First-principles data

crystal  space group  system  theory  computed minimum direct band gap [eV]  experiment
ordered Mg0.5Hg0.5Se0.75Te0.25  R3m  -  HSE06 hybrid DFT  0.840  -
CsKHgO2  I4mm  -  AM05  2.010  -
ordered Mg0.2Zn0.8S0.6Se0.4  R3m  -  evGW0@PBEsol  2.922  -
Li3PS4  I-43m  -  HSE06 hybrid DFT  2.904  -
Cu2ZnSiS2Te2  C2  -  HSE06 hybrid DFT  1.798  -
Mg2Pb2SnS5  R3m  under an applied pressure of 1 GPa  DFT-LDA  0.648  -
chalcopyrite copper aluminum selenide  -  biaxially strained by +1% in the (100) plane  SCAN+rVV10  1.375  unstrained CuAlSe2 (chalcopyrite, I-42d): band gap 2.7 eV (298 K)
α-gallium sesquioxide  R-3c  -  HSEsol  4.711  smallest direct gap 5.3 eV (α (corundum))
MgHg4STe4  I-4m2  at 3 GPa  HSE06 hybrid DFT  0.659  -
ordered SrTe0.6S0.2Se0.2  Cm  -  HSE06 hybrid DFT  2.938  -
Sr3ZnO4  Cmmm  -  r2SCAN0  4.553  -
Zr2SnS5Te  P1  -  HISS+SOC  1.577  -